Relaxed structures from a DFT study of an N dangling bond (backed by two Al and one Ga) near the interface of Si3N4 on the polar faces of Al0.25Ga0.75N

They can include metastable forms and reference structures, such as a clean host or a free molecule. Learned potentials proposed many of the starting structures, and made any amorphous part.

A reaction's end (Al20Ga55H21N146Si50), relaxed in HSE06:
292
Lattice="11.4786 0 0 -0.4415 11.4701 0 -0.3003 -0.2072 23.7841" pbc="T T T"
H 7.225 10.306 0.008
N 10.196 1.212 0.462
N 0.045 6.618 0.533
N 9.175 4.409 0.681
N 6.996 1.97 0.789
N 3.834 2.708 0.834
N 0.755 3.523 0.837
N 6.092 5.018 0.771
N 2.117 8.894 0.84
N 10.539 9.669 0.813
N 4.306 11.07 0.766
N 1.632 0.41 0.949
N 8.304 7.352 0.927
N 5.238 8.036 0.918
N 3.101 5.801 0.96
N 7.471 10.406 0.981
Ga 8.749 2.485 1.25
Ga 10.161 7.92 1.323
Al 9.297 10.913 1.292
Ga 6.547 0.265 1.43
Ga 3.349 0.88 1.439
Al 0.406 1.67 1.353
Ga 5.69 3.178 1.402
Ga 10.956 4.878 1.4
Ga 1.788 7.051 1.377
Al 0.756 10.167 1.363
Ga 2.581 4.091 1.464
Ga 7.836 5.56 1.468
Al 4.761 6.262 1.462
Ga 6.986 8.621 1.546
Ga 3.882 9.324 1.495
N 9.204 10.943 3.236
N 0.352 1.751 3.269
N 8.787 2.514 3.252
N 10.963 4.838 3.31
N 10.092 7.818 3.305
N 0.865 10.074 3.32
N 6.522 0.2 3.371
N 3.491 0.95 3.382
N 5.66 3.313 3.357
N 2.574 4.048 3.408
N 7.821 5.535 3.382
N 4.824 6.321 3.379
N 1.73 7.105 3.372
N 3.896 9.315 3.419
N 6.946 8.605 3.45
Ga 1.679 0.43 3.901
Ga 10.091 1.231 3.936
Ga 6.997 2.006 3.93
Al 3.036 5.825 3.922
Ga 10.542 9.643 3.885
Ga 3.9 2.746 3.988
Ga 0.799 3.511 3.963
Ga 9.204 4.279 3.955
Al 6.083 5.047 3.981
Ga -0.04 6.604 3.993
Ga 8.332 7.335 3.982
Al 5.213 8.074 4.013
Al 2.129 8.855 3.988
Ga 7.453 10.431 3.968
Ga 4.339 11.136 4.032
N 2.996 5.837 5.85
N 1.691 0.457 5.885
N 10.094 1.224 5.893
N 6.985 1.952 5.902
N 3.893 2.744 5.93
N 0.772 3.539 5.92
N 9.25 4.294 5.905
N 6.103 5.035 5.865
N -0.033 6.552 5.946
N 8.328 7.354 5.919
N 5.189 8.123 5.893
N 2.162 8.846 5.896
N 10.531 9.646 5.865
N 7.416 10.449 5.922
N 4.365 11.124 5.984
Al 6.544 0.206 6.529
Ga 0.383 1.731 6.55
Ga 8.761 2.492 6.511
Ga 5.665 3.251 6.532
Ga 2.566 4.046 6.518
Al 10.982 4.797 6.522
Ga 7.871 5.552 6.497
Ga 4.77 6.315 6.513
Al 1.719 7.09 6.486
Ga 10.111 7.874 6.521
Ga 6.972 8.639 6.503
Al 3.89 9.359 6.518
Ga 0.823 10.141 6.531
Ga 9.211 10.908 6.53
Ga 3.447 0.957 6.557
N 6.534 0.212 8.435
N 10.989 4.785 8.42
N 7.825 5.548 8.435
N 1.724 7.091 8.379
N 6.942 8.622 8.45
N 3.92 9.325 8.412
N 3.421 0.996 8.523
N 0.415 1.696 8.525
N 8.755 2.497 8.455
N 5.629 3.279 8.492
N 2.609 4.003 8.481
N 4.824 6.311 8.475
N 10.103 7.907 8.47
N 0.843 10.187 8.513
N 9.209 10.91 8.489
Ga 9.197 4.305 9.025
Al 6.104 5.029 9.047
Ga -0.042 6.6 9.018
Ga 8.312 7.356 9.01
Al 5.22 8.085 9.025
Ga 10.086 1.23 9.101
Ga 6.979 1.994 9.088
Al 3.894 2.753 9.098
Ga 0.841 3.511 9.125
Ga 3.018 5.811 9.085
Ga 2.15 8.854 9.1
Ga 7.425 10.404 9.078
Ga 4.308 11.129 9.058
Al 1.714 0.449 9.159
Ga 10.557 9.689 9.178
N 6.125 4.998 10.943
N -0.021 6.64 10.946
N 8.34 7.378 10.922
N 5.209 8.082 10.915
N 10.067 1.293 11.049
N 3.9 2.762 11
N 9.193 4.31 10.952
N 2.962 5.84 11.035
N 7.429 10.408 11.045
N 4.263 11.044 11.002
N 1.686 0.45 11.088
N 7.036 1.977 11.062
N 0.818 3.495 11.125
N 2.174 8.804 11.073
N 10.555 9.752 11.204
Ga 10.966 4.863 11.519
Ga 6.463 0.163 11.587
Al 0.352 1.707 11.641
Al 8.784 2.576 11.573
Ga 5.667 3.226 11.62
Ga 7.859 5.617 11.575
Ga 4.779 6.269 11.552
Ga 10.095 7.898 11.596
Ga 6.981 8.593 11.558
Al 3.923 9.261 11.593
Ga 3.475 0.964 11.698
Al 1.666 7.07 11.669
Ga 9.13 11.024 11.741
Ga 2.602 4.056 11.775
Ga 0.939 10.115 11.854
H 0.235 1.514 13.222
H 3.727 1.125 13.285
N 6.094 0.02 13.423
N 8.94 2.946 13.381
N 10.794 5.199 13.45
N 8.073 5.767 13.493
N 5.007 6.102 13.452
N 1.385 7.157 13.546
N 9.983 7.813 13.492
N 6.973 8.277 13.45
N 4.051 8.686 13.552
N 5.569 3.138 13.729
N 2.948 4.278 13.655
N 9.017 0.009 13.808
N 1.57 9.834 13.812
H 6.54 3.391 13.941
H -0.019 4.536 13.87
Si 9.15 4.565 13.923
H 4.258 9.62 13.937
Si 8.388 7.408 14
Si 5.482 7.613 14.035
Si -0.222 6.841 14.107
Si 4.549 4.651 14.209
H 0.448 2.656 14.302
Si 2.377 8.349 14.308
Si 5.603 1.353 14.444
H 9.315 10.986 14.355
Si 6.954 11.198 14.486
Si 8.838 1.728 14.564
N 0.555 3.392 15.01
N 7.258 1.393 15.148
Si 2.174 3.908 15.12
Si 0.899 10.611 15.105
N 1.528 0.812 15.377
N 10.674 10.662 15.527
N 9.202 4.323 15.593
N 3.369 2.75 15.708
N 5.683 7.659 15.75
N 8.457 7.856 15.711
N 4.658 0.479 15.769
N 10.097 1.846 15.767
N 6.587 10.187 15.789
N 4.701 4.842 15.943
N -0.392 6.793 15.864
Si 10.615 3.467 16.022
N 2.802 8.054 16.004
Si -0.096 0.819 16.129
Si 3.024 1.188 16.141
H 9.041 5.117 16.194
N 1.946 5.259 16.249
Si 7.028 8.595 16.28
Si 9.801 7.589 16.741
Si 4.366 7.938 16.74
N 1.282 10.032 16.747
Si 4.534 3.353 16.837
Si 5.265 10.875 16.772
H 6.411 2.06 16.918
Si 3.439 5.402 17.049
Si 0.493 5.759 16.997
Si -0.367 10.211 17.143
Si 2.506 9.17 17.441
N 4.24 9.583 17.375
N 11.063 4.227 17.464
N 5.689 2.368 17.576
H 6.794 6.084 17.733
N 2.587 1.367 17.786
N 10.295 8.926 17.781
N -0.149 0.324 17.857
N 9.396 6.449 17.948
N 4.052 6.711 17.948
N 6.839 0.128 18.034
N 7.08 8.778 18.002
N 3.498 4.018 18.059
H 2.021 0.635 18.186
N 0.612 6.76 18.431
H 8.76 2.153 18.494
Si 7.932 6.009 18.662
Si 7.373 10.373 18.72
Si 2.677 2.74 18.792
Si 10.067 3.904 18.905
Si 5.897 1.294 19.006
N 9.651 2.224 18.976
N 8.359 4.451 19.212
Si 10.584 6.521 19.215
N 2.112 8.857 19.183
Si 10.37 0.701 19.278
N 8.976 10.686 19.358
Si 10.117 9.316 19.473
Si 6.491 8.143 19.552
Si 4.269 6.281 19.664
N 4.979 -0.063 19.808
N 1.311 3.042 19.826
Si 1.606 7.277 19.788
N 10.937 4.992 19.93
N 3.834 2.298 19.961
N 5.428 4.918 20.027
N 2.565 5.871 20.123
N 7.495 6.895 20.122
N 4.892 7.939 20.113
N 6.401 2.492 20.224
N 9.913 7.789 20.16
N 6.657 9.758 20.171
Si 7.11 4.055 20.302
N 2.141 0.331 20.358
N -0.025 9.904 20.425
Si 1.717 10.075 20.42
Si 1.131 4.668 20.471
Si 3.774 0.743 20.65
Si 4.897 3.379 20.612
Si 4.76 9.746 20.642
Si 1.131 1.61 20.909
N 10.989 0.95 20.998
H -0.387 10.697 20.967
Si 8.728 7.33 21.276
N 0.703 7.373 21.399
H 0.173 8.242 21.371
N 3.138 9.893 21.517
Si 7.214 10.207 21.74
N 8.362 0.325 22.025
N 7.352 4.331 22.036
N 8.248 8.817 22.131
N 0.777 4.839 22.178
N 9.545 6.05 22.212
N 5.524 10.169 22.239
N 4.069 0.948 22.325
N 4.509 3.647 22.265
H 7.585 0.863 22.429
Si 9.831 1.274 22.398
N 1.673 2.309 22.392
N 10.117 3.053 22.378
H 5.473 6.137 22.401
Si -0.146 6.254 22.514
Si 8.959 4.404 22.702
Si 5.764 4.746 22.806
Si 4.036 10.838 22.81
Si 3.422 2.416 22.902
Si 0.377 3.362 22.903
H 8.947 9.038 22.853
H 1.881 8.664 23.605
H 7.928 7.19 23.701
H 4.956 7.866 23.683
